Within r2SCAN+rVV10, the band of the antisymmetric Ru-C stretch of CH bonded to two C and Ru (mixed with the skeletal bend at CH bonded to two C and Ru; one mode per cell) at the reacting site before the step O-Ru(C5H5)* + HCOOH → O-Ru(O2CH)* + CpH (earlier: RuCp2 binds at O-H and loses Cp as CpH) on α-cristobalite SiO2(101) with 4.9 single silanols per nm² (1.6 nm² cell) (remark: such values missed their lab check in r2SCAN+rVV10) is found to have a wave number (harmonic) of 477 cm^-1 and a vibrational wavenumber in the harmonic approximation with hydrogen exchanged for deuterium of 447 cm^-1.